First-principles data

| crystal | symmetry | theory | remark | energy relative to the composition-weighted average of HgTe and HgS in their F-43m forms [meV atom⁻¹] |
|---|---|---|---|---|
| Hg2TeS | P-4m2 | SCAN | doubtful: it includes the strain energy of another functional's geometry | 30.57 |